| Formula | Space group | Method | Result |
|---|---|---|---|
| RuNiSrO6 | P312 | r2SCAN+U | total magnetic moment per atom 0.2 Bohr magnetons per atom |
| Hf2YN2 | P-3m1 | DFT-r2SCAN | ρ_calc 10.39 g/cm^3; energy of cohesion 6.77 eV atom⁻¹; DOS at E_F 0.529 per eV per atom |